{"compound": "wurtzite-phase Al0.67Sc0.33N in which arsenic occupies 2.08% of the anion positions", "system": "stress-free, one quasi-random Al32Sc16N47As cell, uniform polarization reversal through the layered hexagonal structure", "method": "LDA", "remark": "the same calculation in r2SCAN+rVV10 missed its lab check; real films switch at far lower fields", "intrinsic coercive field from the path's steepest slope (forward) [MV/cm]": 11.1, "intrinsic coercive field from the path's steepest slope (backward) [MV/cm]": 10.4}
{"compound": "Pca2₁ HfO2 with 6.25% Mg on cation sites, compensated by vacancies on 3.12% of O sites", "system": "(111) film at 0% biaxial strain, one quasi-random Hf30Mg2O62 cell, uniform polarization reversal through the tetragonal structure", "method": "LDA", "remark": "the same calculation in r2SCAN+rVV10 missed its lab check; the tetragonal structure is distorted; real films switch at far lower fields", "intrinsic coercive field from the path's steepest slope (forward) [MV/cm]": 13.5, "intrinsic coercive field from the path's steepest slope (backward) [MV/cm]": 11.8}
{"compound": "Pca2₁ ZrO2 with Si on 3.12% and Ti on 3.12% of the cation sites", "system": "stress-free, one quasi-random Zr30SiTiO64 cell, uniform polarization reversal with the polar and spacer layers swapping roles", "method": "PBEsol", "remark": "the same calculation in r2SCAN+rVV10 missed its lab check; the polar phase is strongly distorted; real films switch at far lower fields", "intrinsic coercive field from the path's steepest slope (forward) [MV/cm]": 3.4, "intrinsic coercive field from the path's steepest slope (backward) [MV/cm]": 3.5}
{"compound": "vacancy-compensated Li-doped wurtzite Zn0.67Mg0.33O (Li on 4.17% of cation sites, vacancies on 2.08% of O sites)", "system": "stress-free, one quasi-random Zn30Mg16Li2O47 cell, uniform polarization reversal through the layered hexagonal structure", "method": "r2SCAN", "remark": "the same calculation in r2SCAN+rVV10 missed its lab check; real films switch at far lower fields", "intrinsic coercive field from the path's steepest slope (forward) [MV/cm]": 11.2, "intrinsic coercive field from the path's steepest slope (backward) [MV/cm]": 10.5}
{"compound": "o-Hf0.5Zr0.5O2 (Pca2₁, polar)", "system": "(101) film at 0% biaxial strain, one quasi-random Hf16Zr16O64 cell, uniform polarization reversal with the polar and spacer layers swapping roles", "method": "LDA", "remark": "the same calculation in r2SCAN+rVV10 missed its lab check; another path to the same state is lower; real films switch at far lower fields", "intrinsic coercive field from the path's steepest slope (forward) [MV/cm]": 17.9, "intrinsic coercive field from the path's steepest slope (backward) [MV/cm]": 17.3}
{"compound": "Pca2₁ Hf0.5Zr0.5O2 with Ba on 3.12% and Ta on 6.25% of the cation sites", "system": "stress-free, one quasi-random Zr15Hf14Ta2BaO64 cell, uniform polarization reversal with oxygen crossing the cation planes, through Pbcm", "method": "PBEsol", "remark": "the same calculation in r2SCAN+rVV10 missed its lab check; real films switch at far lower fields", "intrinsic coercive field from the path's steepest slope (forward) [MV/cm]": 16.2, "intrinsic coercive field from the path's steepest slope (backward) [MV/cm]": 16.6}
{"compound": "Pca2₁ Hf0.5Zr0.5O2 with 3.12% Zn on cation sites, compensated by vacancies on 1.56% of O sites", "system": "(111) film at 0% biaxial strain, one quasi-random Zr16Hf15ZnO63 cell, uniform polarization reversal with the polar and spacer layers swapping roles", "method": "r2SCAN", "remark": "the same calculation in r2SCAN+rVV10 missed its lab check; real films switch at far lower fields", "intrinsic coercive field from the path's steepest slope (forward) [MV/cm]": 11.4, "intrinsic coercive field from the path's steepest slope (backward) [MV/cm]": 9.8}
{"compound": "polar orthorhombic (Pca21) Hf0.5Zr0.5O2 with Sc on 12.5% of the cation sites and compensating vacancies on 3.12% of the O sites", "system": "(001) film at 0% biaxial strain, one quasi-random Hf14Zr14Sc4O62 cell, uniform polarization reversal with the polar and spacer layers swapping roles", "method": "r2SCAN+rVV10", "remark": "this method missed its lab check; real films switch at far lower fields", "intrinsic coercive field from the path's steepest slope (forward) [MV/cm]": 6.1, "intrinsic coercive field from the path's steepest slope (backward) [MV/cm]": 4.5}